(0001) face of low quartz (α-SiO2), terminated by geminal silanols at 9.7 per nm², surface O atom (bonded to H and Si, and to Ga of the adsorbate; donating an H bond to O; 0.2 Å below the adsorbate-free surface's top heavy atom) beside intact adsorbed GaMe3, θ = 0.70 nm⁻² by r²SCAN+rVV10 → bond length O-H 0.99 Å, bond length O-Si 1.63 Å, bond length O-Ga (to the adsorbate) 2.23 Å, hydrogen-bond length from H to its acceptor (donated to O) 1.69 Å
amorphous Al2O3 with 7.2 OH groups/nm², surface O atom (bonded to H and 2 Al; donating an H bond to O; 2.5 Å below the adsorbate-free surface's top heavy atom) beside intact adsorbed SiF4, θ = 0.90 nm⁻² by r²SCAN+rVV10 (remark: one small patch, and a learned potential made the glass; the surface is metastable, as it has a lower form; a bond of the surface opens) → bond length O-H 1.01 Å, shortest bond length O-Al 1.79 Å, longest bond length O-Al 1.80 Å, hydrogen-bond length from H to its acceptor (donated to O) 1.68 Å